crystal & symmetry & case & theory & remark & result \\
\hline
rhombohedral Ti$_7$C$_2$N$_5$ & R-3m & - & PBEsol & - & N(E) within ~0.4 eV of E$_F$ 0.354 states/eV per atom; VRH shear modulus G 204.3 GPa; Young's modulus (Voigt–Reuss–Hill average) 496.6 GPa; c$_{11}$ 553.5 GPa; c$_{12}$ 152.1 GPa; c$_{13}$ 168.2 GPa \\
tetragonal LaAu$_2$Zn$_2$ & I4/mmm & - & HSE06 & - & calculated E$_g$ 0.0 eV \\
Rb2MgCdF6 & Fm-3m & Zn substituting for Cd, 1 in 4 & MACE-MPA-0 (machine-learned potential) & - & ΔE$_{sub}$ -0.3 eV \\
monoclinic TiAl$_7$ & P2/m & - & v2-sregTM & - & N(E) within ~0.4 eV of E$_F$ 0.477 states/eV per atom \\
tetragonal LaRhGa$_3$ & I4mm & - & r²SCAN+SOC & - & calculated E$_g$ 0.0 eV \\
CeRu4Sn6(001) & I-42m & film thickness 9.7 Å & PBEsol & - & vacuum work function 4.6 eV \\
monoclinic Ca$_3$Al$_2$Ge$_4$ & C2/m & - & PET-OMat-S (machine-learned potential) & without LO-TO splitting & highest-frequency Γ mode without LO–TO splitting 301 cm^-1 \\
Ta10Ge7 & P-31m & - & LDA & - & N(E) within ~0.4 eV of E$_F$ 0.476 states/eV per atom \\
trigonal In$_6$Se$_5$S & P3m1 & - & HSE06+D3(BJ) & - & calculated largest energy gap near the Fermi level 1.191 eV; calculated gap between the highest occupied and lowest unoccupied levels 1.191 eV \\
tetragonal Ni$_4$Zn(110) & I4/m & 11.7 Å film & r²SCAN & - & calculated E$_g$ 0.0 eV \\
InGa3P3Sb & P3m1 & (11-20) surface, 4.0 Å film & r²SCAN & - & ionization potential (IP) 5.7 eV \\
CaMg2Rh & Cmcm & neutral Ca vacancy, 32-atom cell, from the pure elements & rev-vdW-DF2 & doubtful: it includes the strain energy of another functional's geometry & ΔE$_f$ 2.6 eV \\
hexagonal ordered Nb$_2$BSn$_{0.5}$Ge$_{0.5}$(11-20) & P-6m2 & 8.2 Å film & r²SCAN+SOC & - & N(E) within ~0.2 eV of E$_F$ 0.436 states/eV per atom \\
monoclinic FePdSb$_4$(010) & P2$_1$/c & 9.5 Å film & r²SCAN+rVV10 & doubtful: the cells may differ in a second way, such as a distortion that only some of them made, so their differences needn't come from the stated change & N(E) within ~0.2 eV of E$_F$ 0.533 states/eV per atom \\
orthorhombic ordered Ba$_{0.5}$Sr$_{0.5}$Al(110) & Cmcm & 8.8 Å film & PBEsol & - & vacuum work function 2.8 eV \\
BaSr2Cu & R3m & Ca substituting for Sr (site 2 of 2), 1 in 14 & HSEsol & - & N(E) within ~0.4 eV of E$_F$ 0.862 states/eV per atom \\
tetragonal Pt$_5$InBi & P4/mmm & - & HSE06 & - & N(E) within ~0.4 eV of E$_F$ 0.254 states/eV per atom \\
MgZnW2O8 & P2 & - & GAM & doubtful: it includes the strain energy of another functional's geometry & alloy formation enthalpy from the P2/c parent compounds ZnWO$_4$ and MgWO$_4$ -0.066 meV/atom \\
hexagonal Pd$_2$Sn & P-62m & - & r²SCAN-L & - & N(E) within ~0.4 eV of E$_F$ 0.291 states/eV per atom \\
monoclinic InSbS & Cm & 2D form, 1 layer & PBEsol & - & direction-averaged hole mass m$_h$ (harmonic mean) 0.919 m_0 \\
GeS2 & Pc & Ir substituting for Ge (site 5 of 6), 1 in 12 & PBEsol & doubtful: a label or description may not fit the structure that was computed & average of the 4 shortest interatomic distances from the doping site 2.275 Å \\
Ca4RhPd3 & P4/mmm & neutral Pd vacancy (site 1 of 3), 32-atom cell, from the pure elements & SevenNet-0 (machine-learned potential) & - & ΔE$_f$ 1.0 eV \\
tetragonal ordered In$_{0.25}$Ga$_{0.5}$Al$_{0.25}$As & I-42m & substitutional silicon impurity at the arsenic site ($\mathrm{Si_{As}}$), 1 in 16 & r²SCAN & - & cell parameter a 5.755 Å; c-axis lattice parameter 11.63 Å; average of the 4 shortest interatomic distances from the doping site 2.464 Å; ΔV$_{atom}$/V$_{atom}$ -0.089 % \\
orthorhombic YB$_2$C & Pbam & - & PBEsol & - & N(E) within ~0.4 eV of E$_F$ 0.207 states/eV per atom \\
trigonal Sc$_3$HfSn$_2$C$_2$ & P3m1 & neutral scandium-on-hafnium antisite defect ($\mathrm{Sc_{Hf}}$), 32-atom cell & HSE06 & - & N(E) within ~0.4 eV of E$_F$ 0.288 states/eV per atom \\
CdZn2Se3 & P21/m & - & r²SCAN+D4 & - & cell volume per atom 24 Å3/atom \\
TiCoNiGa & F-43m & - & r²SCAN & - & cell parameter a 5.845 Å \\
cubic ZrTaCo$_4$ & F-43m & - & PBEsol+DMFT & - & maximum dynamically screened moment of a d shell in the paramagnetic state 0.222 μ_B; largest instantaneous d-shell magnetic moment 1.475 μ_B; quasi-particle mass in units of the bare band mass 1.373 \\
monoclinic ordered ZnSe$_{0.2}$Te$_{0.8}$(010) & Cm & 6.4 Å film & PBEsol & - & electron affinity χ 3.8 eV \\
TaV2W3 & P4/mmm & - & BEEF-vdW & - & N(E) within ~0.4 eV of E$_F$ 0.839 states/eV per atom \\
monoclinic Sn$_3$Ge$_2$Si$_7$ & Cm & - & r²SCAN & doubtful: it includes the strain energy of another functional's geometry & enthalpy of formation 0.1 eV/atom \\
tetragonal Na$_2$TlNbO$_4$ & I-42m & - & PBEsol & - & threshold energy for strong absorption (10 per micrometer) 3.623 eV; reflectivity at 589 nm 14.15 %; refractive index at a wavelength of 589 nm 2.206; Im(ñ) at 589 nm 0.000; refractive index at a wavelength of 193 nm 2.082; Im(ñ) at 193 nm 1.053 \\